## fluorite-type Al2Pt in Fm-3m, cubic, Cr substitutional on Pt, 1 in every 8 substituted
HSE results
remark: doubtful: it includes the strain energy of another functional's geometry
ΔE_sub: 4.2 eV

## CaIrLaSr2 in P4/mmm, tetragonal
r2SCAN+SOC results
electronic density of states near the Fermi level (within about 0.4 eV): 0.751 states/eV per atom

## Al4Mg2Sr3 in C2/m, monoclinic, (010)-oriented surface, film thickness 9.6 Å
vdW-DF3-opt1 results
remark: doubtful: it includes the strain energy of another functional's geometry
E_surf: 0.8 J m⁻²

## SnTe2 in C2/m
HSE results
electronic density of states near the Fermi level (within about 0.4 eV): 0.502 states/eV per atom